Computed values

1. gaseous Fe(CO)4(PMe3), name: tetracarbonyl(trimethylphosphine)iron: ωB97M-V//ωB97X-D3(BJ) Fe 3d share of the orbital emptied by vertical ionization 58 %, C 2p share of the orbital emptied by vertical ionization 19 %, O 2p share of the orbital emptied by vertical ionization 15 %, C 2s share of the orbital emptied by vertical ionization 4 %, share of the orbital emptied by vertical ionization that lies outside the free atoms' occupied shells 4 %, root-mean-square radius of the orbital emptied by vertical ionization 1.6 Å